Q: What does TASK give for SrCaGe4O10 [P1, triclinic]?
A: The median optical excitation energy is 12.31 eV.

Task: estimate the HSE result for BaSrTa2N2O4 [Cm] (remark: doubtful).
Answer: median optical excitation energy 7.130 eV

Q: What does r²SCAN give for the tungsten oxide WO3 [R-3c, rhombohedral]?
A: The median optical excitation energy is 4.215 eV.

Q: What does HSE give for the magnesium zirconium titanium oxide Mg2ZrTiO6 [R3, rhombohedral]?
A: The median optical excitation energy is 9.570 eV and the excess enthalpy over a mechanical mixture of R3c MgTiO3 and R3c MgZrO3 is 13.94 meV per atom.

Task: estimate the GW (G₀W₀@HSE06) result for Sr3TaNbO8 [R3m].
Answer: median optical excitation energy 10.77 eV

Task: estimate the r2SCAN+rVV10 result for beta-RuP4 [P-1].
Answer: median optical excitation energy 4.323 eV

Q: What does PBE0 give for the potassium lithium silver iodide KLiAg2I4 [I222, orthorhombic]?
A: The median optical excitation energy is 8.175 eV.

Q: What does DD-r2SCANH give for the strontium hafnium zirconium oxide Sr2HfZrO6 [P4/m, tetragonal]?
A: The median optical excitation energy is 11.27 eV.

Task: estimate the HSE result for the lead magnesium tin selenide PbMgSnSe3 [C2, monoclinic].
Answer: median optical excitation energy 3.527 eV

Task: estimate the SCAN result for SiP [Pnnm, orthorhombic].
Answer: median optical excitation energy 4.235 eV

Q: What does HSE give for RhAsP [P21/c]?
A: The median optical excitation energy is 4.000 eV.

Task: estimate the GGA-PBEsol result for Sr3Al3Si2NbO14 [P321].
Answer: median optical excitation energy 10.06 eV

Q: What does evGW0@PBEsol give for Au4SiGeO6 [P1, triclinic]?
A: The median optical excitation energy is 7.606 eV.

Q: What does r²SCAN give for ZrAuIn intermetallic [F-43m, cubic]?
A: The median optical excitation energy is 2.405 eV.

Task: estimate the M06-SX result for Sn2SeS [Pm].
Answer: median optical excitation energy 3.024 eV

Task: estimate the ωB97X result for LiHfRhPb intermetallic [F-43m, cubic].
Answer: median optical excitation energy 7.974 eV

Q: What does HSE give for the lanthanum yttrium lutetium oxide LaY3Lu4O12 [Pm, monoclinic]?
A: The median optical excitation energy is 10.51 eV.

Q: What does revTPSS give for Na3AsS4 [Pmn2_1, orthorhombic]?
A: The median optical excitation energy is 6.685 eV.

Q: What does r²SCAN give for La2SSe2 [Cmcm, orthorhombic]?
A: The median optical excitation energy is 5.243 eV.

Q: What does MS1 give for MgSO4 [F-43m, cubic]?
A: The median optical excitation energy is 13.66 eV.

Q: What does rev-vdW-DF2 give for Bi3Sb5O4S8 [Imm2]?
A: The median optical excitation energy is 2.021 eV and the excess enthalpy over a mechanical mixture of P4/nmm Bi2OS2 and P4/nmm Sb2OS2 is -8.341 meV per atom.

Q: What does r²SCAN give for Rb10CuAuO4Te2 [I4/mmm, tetragonal]?
A: The median optical excitation energy is 5.920 eV and the excess enthalpy over a mechanical mixture of P4/mmm Rb5CuO2Te and P4/mmm Rb5AuO2Te is 0.520 meV per atom.

Q: What does M06-SX give for AlGaGe2S6 [P312]?
A: The median optical excitation energy is 6.860 eV.

Q: What does r²SCAN give for the cesium rubidium gold arsenide CsRb2Au3As2 [C2/m, monoclinic]?
A: The median optical excitation energy is 3.656 eV.

Task: estimate the AM05 result for RhPSe [P213].
Answer: median optical excitation energy 3.081 eV

Task: estimate the GGA-PBEsol result for ZnAlNO [Pca2_1, orthorhombic].
Answer: median optical excitation energy 8.373 eV

Task: estimate the r²SCAN result for the aluminum indium gallium oxide AlInGa2O6 [P3_1, trigonal].
Answer: median optical excitation energy 10.27 eV and excess enthalpy over a mechanical mixture of P61 InGaO3 and P61 AlGaO3 24.20 meV per atom

Q: What does r²SCAN give for BaSiS3 [C2/m, monoclinic]?
A: The median optical excitation energy is 7.205 eV.

Task: estimate the HSE result for the barium yttrium silver telluride BaYAgTe3 [Cmcm, orthorhombic].
Answer: median optical excitation energy 4.743 eV

Q: What does DFT-LDA give for Ca6Sn2NF [Fm-3m, cubic]?
A: The median optical excitation energy is 1.830 eV.

Q: What does HSE give for Al2SeSTe [Cc, monoclinic]?
A: The median optical excitation energy is 6.635 eV.

Q: What does B3LYP give for the ruthenium osmium phosphide RuOs2P12 [P-1, triclinic]?
A: The median optical excitation energy is 5.657 eV.